Simulation summary

* GaFe3 [No. 223], Mn_Fe center, 1 of 24 replaced: r2SCAN unit-cell edge length a 4.630 Å, mean dopant-site bond length (CN = 14) 2.704 Å, volume change per atom 0.627 %
* TiO2 [No. 62], (001) face, slab thickness = 4.5 Å: PBEsol electron affinity χ 4.2 eV; vs observed: TiO2 (rutile, P42/mnm): electron affinity 4 eV
* Y4AsSe3 [No. 221], Y_i^× center, 32-atom host supercell: rMS-RPBEl density of states N(E) averaged over approximately EF ± 0.4 eV 0.445 states/eV per atom
* Ni2Zr2Sc [No. 127], (101) face, slab thickness = 10.4 Å: r2SCAN average nearest-neighbor distance 2.567 Å, distance between the top and bottom atomic planes of the slab 9.579 Å, minimum interatomic distance 2.417 Å
* trirutile VTa2O6, (100) face, slab thickness = 4.8 Å: PBEsol (remark: not the ground state) electron affinity χ 4.5 eV
* scheelite-type WBaO4, Cu_W center, 12.5% Cu-doped: PBEsol net spin magnetic moment per cell 5 μB, largest atomic spin magnetic moment 1.139 μB
* Ta6Mo, (10-11) film, about 8 Å thick ({653} on the underlying cubic axes), with V for the outermost Ta: HSE06 (remark: doubtful: this k-mesh is coarse for a metal) work function Φ 4.1 eV
* AgSbSeS2 [No. 8]: AM05 density of states N(E) averaged over approximately EF ± 0.4 eV 0.433 states/eV per atom, formation energy referenced to the C2/m phases of AgSbSe3 and AgSbS3 12.67 meV/atom
* SnSc6GeS4 [No. 12]: PET-OMat-S (machine-learned potential) G_Hill 33.42 GPa, VRH-averaged elastic modulus E 88.67 GPa, highest Γ-point phonon frequency of the simulation cell 322.7 cm^-1, formation energy referenced to the P-3m1 phases of Sc3GeS2 and Sc3SnS2 26.69 meV/atom, Hill-averaged Poisson ratio 0.327, speed of sound (longitudinal, polycrystalline) 5.561 km/s
* Rh5Ir4 [No. 139], (110) face, slab thickness = 11.4 Å: PBEsol density of states N(E) averaged over approximately EF ± 0.2 eV 1.162 states/eV per atom
* HfSi3O8 [No. 71]: r2SCAN volume 9 A^3/atom
* BiYMg2O6 [No. 146], W_Bi center, 1 of 4 replaced: PBEsol (remark: doubtful) net spin magnetic moment per cell 0.403 μB, largest atomic spin magnetic moment 0.024 μB
* HfY5N6 [No. 12], (010) face, slab thickness = 15.2 Å: HSE12s density of states N(E) averaged over approximately EF ± 0.2 eV 0.217 states/eV per atom
* ZnTa2O6 [Imm2]: r²SCAN+rVV10 formation enthalpy -2.8 eV atom⁻¹
* NiSe6F2 [No. 12]: BEEF-vdW reciprocal of the direction-averaged inverse hole effective mass 0.771 m_e
* MgPd6Ga8, (10-11) film, about 12 Å thick (on the ordered crystal's own axes), with In for the outermost Ga: PBEsol average nearest-neighbor distance 2.505 Å, distance between the outermost atomic planes 10.97 Å, distance from a substituted site to the nearest host atom in the film 2.634 Å